First-principles data

Li7NbO6 (P1), (1-21) surface by r²SCAN+rVV10 → semi-local DFT ionization potential (IP) 5.64 eV, semilocal EA 1.33 eV